Y6IrO12 in R-3 by r²SCAN -> net moment 0.00 μB per atom
CdZnAs4 in P21/c by HSE06 -> calculated least direct gap 0.95 eV, calculated band gap with spin-orbit coupling 0.92 eV, density 5.17 g/cm³, energy above competing phases -8 meV/atom
TiTaFeCoAs2 (100) in Pmm2, without spin polarization by r²SCAN -> surface energy 2.46 J/m²
CaOs2Ge2 in I4/mmm by r²SCAN (remark: with spin-orbit coupling) -> energy above competing phases 63 meV/atom
TaOI2 in C2/m by r2SCAN+rVV10 -> density 6.97 g/cm³, energy above competing phases -15 meV/atom, cohesive energy 5.00 eV/atom
Zr11Ge5O32 in P-4 by PBEsol -> density 6.04 g/cm³, energy above competing phases 14 meV/atom
Mg4CdTe5 in I-4 by r²SCAN -> net moment 0.00 μB per atom
hcp Ir by r²SCAN -> density 22.38 g/cm³, energy above competing phases 90 meV/atom, cohesive energy 7.03 eV/atom, states at Fermi level 1.11 per eV per atom [measured: Ir (Fm-3m): density = 22.5 g/cm³ (given as specific gravity); Ir (fcc, Fm-3m): cohesive energy = 6.94 eV per atom]
BaMn3Co8Si3P2 in P4/mmm by r²SCAN -> energy of formation -0.57 eV per atom
CoAl2VO6 in R3 by r²SCAN -> shear modulus 112 GPa, Young's modulus 288 GPa
SnV(BO3)2 in R-3 by r²SCAN -> volume 9.8 Å³ per atom
LaIrGa2 in Cmcm by r²SCAN -> calculated band gap 0.00 eV
SbB7O12 in P1 by r²SCAN -> density 2.74 g/cm³, energy above competing phases 30 meV/atom, cohesive energy 6.38 eV/atom
Tc2P in Pnma by r²SCAN -> density 9.40 g/cm³, energy above competing phases 3 meV/atom, cohesive energy 5.78 eV/atom, states at Fermi level 0.54 per eV per atom
perovskite ThTaN3 by HSE06 -> net moment 0.00 μB per atom
TbLuBr3 in Pbam by r2SCAN+rVV10 (remark: 4f moments left out) -> net moment 0.00 μB per atom